[DFT (r2SCAN)] AlTi2N (space group P63/mmc), vacancy-assisted Mn migration, on the Al sublattice, in a pair with one Al vacancy: μ(Mn) at the transition state = 3.78 Bohr magnetons, saddle-point relaxation volume = 2.9 Å^3, shortest Mn–Al separation in the transition-state geometry = 2.76 angstrom, shortest Mn–Ti separation in the transition-state geometry = 2.86 angstrom
[harmonic transition-state theory on RPBE//rev-vdW-DF2] Ni(CH2CHCH2)2* → Ni(CH2CHCH2)* + CH2CHCH2* on Si-terminated NiSi2(111) with 5.2 CH2CHCH2 nm⁻² preadsorbed, lateral cell area: 1.15 nm² (remark: the layer has a lower arrangement that the search missed; the layer rearranges into a higher form than its reference, and a lower one may exist; the search may have missed a lower arrangement of the layer; any barrier to entering the layer is left out; may be too fast, as any rise to the separated fragments isn't counted): log10 of the probability of reaction per impinging gas molecule at 300 °C, provided the layer does not block it = -27.0
[DFT (r2SCAN)] Mo2C (space group Pbcn), uniaxial tension along [100] in the ζ-Fe2N-type cell (a < c < b), remaining stress components fully relaxed: length of the most stretched Mo–C bond at 17.5% tensile strain = 2.177 angstrom
[RPBE//rev-vdW-DF2] elementary step Si3H8* → SiH3SiH2SiH2* + H* on CoSi2(111) (Si termination) with PF3 pre-adsorbed at 1.8 per nm², lateral cell area: 1.12 nm² (remark: the clean surface's value is doubtful; it binds differently on the clean surface): ΔETS relative to the clean surface (gas-phase reference for both) = 0.35 eV
[r2SCAN+rVV10 + harmonic transition-state theory on rescaled r2SCAN geometries and vibrations] AlMo3 (space group Pm-3n), interstitial He (He_i) diffusion, in a 1 bar helium atmosphere, treated as a dilute solid solution with no compound phases (remark: not checked against measurements): log10 permeability in atoms/(m·s) at 100 °C = -56.2, log10 permeability in atoms/(m·s) at 400 °C = -24.0, log10 permeability in atoms/(m·s) at 800 °C = -9.0
[hybrid DFT (HSE06)] low quartz (SiO2), complex formed by a C dopant on a Si site and a S dopant on an O site (CSi–SO), charge -1, spin 1/2, about C1 symmetry, nucleus: C with 3 O at 1.33 to 1.36 Å, part of the defect and with the most spin (remark: a lower, rearranged state exists): ¹³C Fermi contact term a = 457 MHz, b(¹³C) (where A∥ = a + 2b) = 69.3 MHz, spin-up minus spin-down electron count in the atom's Voronoi cell = 0.654 electrons, net s-electron spin within the atom's projector augmented-wave sphere = 0.070 electrons, p-orbital spin population in the atom's PAW sphere = 0.338 electrons
[optB88-vdW//rev-vdW-DF2] adsorbed cyclo[CH2CHCHCH2CHCHCHCH] on θ-phase CuAl2(101) with Al/Cu termination (remark: the same calculation in rev-vdW-DF2 missed its lab check; the surface itself rearranges): adsorption energy (negative values indicate binding) = -1.07 eV, energy of formation from CH4(g) and H2(g) = 8.29 eV
[HSE06-D3(BJ)//r2SCAN+rVV10 with a ωB97M-V cluster correction] Ge(100)(2×1) with two H atoms per dimer (one on each Ge), etch step (*Ge)2(*GeH)Ge• + F2(g) → (*Ge)2(*GeH)GeF + F(g) (the dangling bond taking F from F2), 1.28 nm² slab model (remark: r2SCAN+rVV10 missed its lab check on barriers; no saddle was found; other bonds change too; semilocal DFT tends to lower or remove radicals' barriers): ΔE_overall (maximum of later-state minus earlier-state energy, incl. desorption) = 3.30 eV
[HISS] V_O with NH added, near the amorphous HfO2/amorphous InGa3Zn2O8 interface, at a depth of 0.2 Å in amorphous HfO2 from interface 1 (remark: one site in one model; the glass itself may hold the carrier; the passivant doesn't stay bonded at the defect; includes a wider rearrangement of the stack; the same calculation in HSE06 missed its lab check): (+4/0) charge transition level above the a-InGa3Zn2O8 VBM = 3.22 eV
[r2SCAN+rVV10//rev-vdW-DF2] decomposition of surface-bound CH3CH2I to surface-bound C2H5 and iodine adatom on Cu(111) (remark: the same calculation in rev-vdW-DF2 missed its lab check; a structure isn't fully relaxed): activation energy from the adsorbed reactant = 0.17 eV, TS energy vs. gas-phase reactant = -0.70 eV
[DFT (r2SCAN)] ceria (CeO2), interstitial Au (Au_i) (remark: this charge state isn't settled): Bader charge of the Au atom in charge state 0 = 0.43 e
[PBEsol on r2SCAN+rVV10 geometries] a shorted capacitor of polar (Pca21) Hf0.5Zr0.5O2 (001) between Ti-ended TiN(111) electrodes, 8 cation planes thick, ordered alloy, rock-salt TiN strained to fit the film, abrupt single-domain model, polarization counted from cubic fluorite, with Ta in place of all the outermost cations and 1/2 O added for each outermost cation at its top interface, polarized away from the top interface (remark: the same calculation in HSE06 missed its lab check; the film became distorted at an interface): electron barrier Φe at the interface with negative bound polarization charge = 1.13 eV, electron barrier Φe at the interface with positive bound polarization charge = 0.28 eV, hole barrier height for polarization directed away from the interface = 2.87 eV, hole SBH at the interface on the head side of the polarization vector = 3.72 eV
[ωB97M-V/C-PCM//B3LYP-D4] the aqueous cleavage of the Si-O bond of Si(OH)2F-OSi(OH)3 (a cluster model of SiO2) by H3PO4, 6 further explicit waters, etchant at 1 mol/L, an alternative to the lowest path found, associative path (remark: this method missed its lab check): Gibbs free energy barrier at 25 °C (largest rise from the reactants or any preceding minimum) = 73.6 kJ/mol
[rev-vdW-DF2] TaCl5 adsorbed on W(110), with half a layer of O in threefold hollows (2×1), coverage 0.88 per nm², intact (remark: at best metastable, as a reacted form is lower in r2SCAN+rVV10): shortest Ta(adsorbate)-O(surface) bond length = 2.02 angstrom
[r2SCAN+rVV10] antipolar Pbca phase of ZrO2 with Al and W substituted on 6.25% and 3.12% of the cation sites, respectively, zero stress, one Zr29Al2WO64 special quasirandom structure (SQS) (remark: not checked against measurements): smallest pseudocubic lattice constant = 5.001 angstrom, intermediate-length cell edge in the pseudocubic setting = 5.064 angstrom, longest pseudocubic lattice parameter = 5.227 angstrom
[PBEsol + transition-state theory with r2SCAN vibrations] ReAl6 (space group Cmcm), 0.2 at% Re above stoichiometry (remark: the same calculation in r2SCAN missed its lab check on diffusion in compounds; a lower path may exist): activation energy for net-transport (non-tracer) diffusion of whole formula units along the c axis at 300 °C = 2.80 eV, log10[Df.u. (cm² s⁻¹)] for net mass transport, not tracer diffusion, at 100 °C, ∥ c = -38.6, log10[Df.u. (cm² s⁻¹)] for net mass transport, not tracer diffusion, at 300 °C, ∥ c = -25.4, log10[Df.u. (cm² s⁻¹)] for net mass transport, not tracer diffusion, at 400 °C, ∥ c = -21.8